First-principles data

Within RPBE on r2SCAN+rVV10 geometries, one V atom on free-standing monolayer 1H-MoS2 with two S vacancies, one in each face and as close as they can be (remark: not checked against measurements) is found to have a penetration barrier through the sheet from the landing site of 2.66 eV.
Within DFT (LDA), wurtzite GaN:Mg (12.5% of cation sites) with compensating N vacancies (4.17% of N sites) (fully relaxed, single Ga42Mg6N46 SQS) (remark: not checked against measurements; the gap is narrow, which makes responses unsure) is found to have a basal-plane static dielectric constant at fixed strain of 10.49 and a static dielectric constant along c at fixed strain of 11.56.
Within r2SCAN+rVV10, SiH4/hydroxylated m-ZrO2(001), bridging OH density 7.5 nm⁻² (molecular adsorption, coverage 0.93 nm⁻²) is found to have a d_min(H_ads···Zr_surf), nonbonded of 2.82 Å and a largest change in Si–H bond distance upon adsorption of 0.012 Å.
The reaction O-H* + Ru(dmpd)2 → O-Ru(dmpd)* + Hdmpd (Ru(dmpd)2 = bis(2,4-dimethylpentadienyl)ruthenium) at a full inhibitor layer of bis(dimethylamino)dimethylsilane (bound by SiMe2(NMe2)2 + H* → SiC4H12N* + C2H7N; 0.7 per nm²) on methylated amorphous SiO2 (a model of SiOCH), with 2.8 Si-CH3 and 1.4 OH per nm² (1.45 nm² cell) was studied in ωB97M-V//r2SCAN+rVV10 (remark: not checked against measurements; one patch of a glass that a learned potential made; the slab may have a lower form), where its reaction energy from the separated reactants to the adsorbed products equals 1.70 eV and its reaction energy between isolated reactants and isolated products equals 1.42 eV.
Within DFT (r2SCAN), vanadium substituting for Ti in anatase titanium dioxide (charge +1, atom: Ti with 6 O at 1.91 to 2.09 Å, 3.0 Å from the defect) is found to have a QTAIM atomic charge of Ti in the ground state of 2.33 e and a defect-induced change in the Bader charge on titanium of 0.00 e.
The initial uptake of pentakis(dimethylamido)tantalum after the inhibitor acetylacetone (enol) (100 Pa; a layer with a one-molecule gap in each cell wherever it stays) on bare Ru(0001) surface relative to amorphous SiO2 with 4.1 OH nm⁻² (precursor pressure of 10 Pa) was studied in transition-state theory on rev-vdW-DF2//r2SCAN+rVV10 (no better than guessing on published processes) (remark: this method missed its lab check on sticking probabilities; first steps on ideal surfaces, not a film's selectivity; one patch of a glass that a learned potential made; the slab has a lower form; this approach missed its lab check on selectivity), where its log10 of the ratio of the uptake rate on Ru(0001) to that on SiO2 at 150 °C equals -5.6, its log10 of the ratio of the uptake rate on Ru(0001) to that on SiO2 at 250 °C equals -6.6 and its log10 of the ratio of the uptake rate on Ru(0001) to that on SiO2 at 350 °C equals -7.2.
Within transition-state theory on CCSD(T)//PBE0-D3(BJ) with Lindemann falloff, the gas-phase reaction Al(CH3CH(CH2)CH3)3 → Al(CH3CH(CH2)CH3)2(CH3) + CH3CHCH2 (remark: the same calculation in ωB97M-V missed its lab check on main-group rates) is found to have a base-10 logarithm of the reaction rate constant in s⁻¹ at 300 °C in N2 at 100 Pa of -0.9.
the gas-phase DEA reaction PtS2 + e⁻ → PtS + S⁻ was studied in r2SCAN-D4//ωB97X-D3(BJ) (remark: not checked against measurements), where its thermodynamic energy threshold E_thr at 0 K equals 1.69 eV.
carbon substituting for boron next to an adsorbed hydrogen atom in suspended monolayer h-BN was studied in rev-vdW-DF2, where its stable defect charge q (EF = midgap) equals 0.00 e.
Within r2SCAN+rVV10, a shorted capacitor of tetragonal (P4mm) BaTiO3 (001) between Rh-ended RhAl(001) electrodes (17 cation planes thick, ending in BaO, CsCl-type RhAl strained to fit the film, abrupt single-domain model, at the interface that the polarization points toward) (remark: not checked against measurements; the electrode is strained by up to 5.7%) is found to have a N_contacts/A for Ba(film)–Rh(electrode) of 31.8 per nm², a closest Ba(film)···Rh(electrode) contact of 3.04 Å and a mean contact distance between the film's barium and the electrode's rhodium atoms of 3.89 Å.
Within PBEsol ΔSCF on r2SCAN geometries, the Ge-H pair (Ge(C)–H(i)) in diamond (carbon) (charge +1, atom: C with 3 C at 1.51 to 1.52 Å and 1 Ge at 1.77 Å, 1.8 Å from the defect) (remark: such values missed their lab check) is found to have a C 1s core-level shift (CLS) referenced to the ideal bulk crystal of -0.36 eV.
a free-standing (100) film of 2 cation layers cut from body-centred tetragonal (P42/mnm) GaN (indexing cell: 5.5 × 5.5 × 3.2 Å, adsorbates: none) was studied in r2SCAN on r2SCAN+rVV10 geometries (remark: not checked against measurements), where its E_surf (mean of both faces) equals 1.16 J/m2, its relative energy (bulk P63mc wurtzite taken as zero) equals 744.7 meV per cation, its energy of the crystal that it was cut from relative to the bulk wurtzite (P63mc) phase equals 112.8 meV per cation and its absolute difference in E_vac between the top and bottom surfaces equals 0.00 eV.